First-principles data

Formula	Symmetry	System	Method	Remark	Direct multiphonon electron capture cross-section at 300 K, charge state -2 [cm²]
alpha-Al2O3	No. 167	vacancy–Ge complex (VO–GeAl), net spin 1 μB at charge -2 and 0 μB at charge -3	r2SCAN + one-dimensional multiphonon theory with HSE06 coupling	the same atoms are lower as another defect; a lower electronic state was found; such values missed their lab check badly, and real capture can be far faster	4.8e-20